DFT results

crystal, functional, remark, log10 of the upper-bound first-order rate constant (s⁻¹) at 300 °C under 100 Pa of N2
gas-phase reaction Al(CH3CH(CH2)CH3)2(CH3) → Al(CH3CH(CH2)CH3)(CH3) + CH3CH(CH2)CH3, a collision-limit estimate on ωB97M-V//PBE0-D3(BJ) with Lindemann falloff, not checked against measurements, -10.7